Computed values

transition-state theory on RPBE with r²SCAN+rVV10's prefactor gives a single chromium atom on the (110) face of copper (remark: the same calculation in r2SCAN+rVV10 missed its lab check on barriers) a site-to-site jump frequency per path along the second-easiest direction at 25 °C of 4.4e-05 s⁻¹, a site-to-site jump frequency per path along the second-easiest direction at 100 °C of 0.11 s⁻¹, a site-to-site jump frequency per path along the second-easiest direction at 250 °C of 890 s⁻¹ and a site-to-site jump frequency per path along the second-easiest direction at 400 °C of 130000 s⁻¹.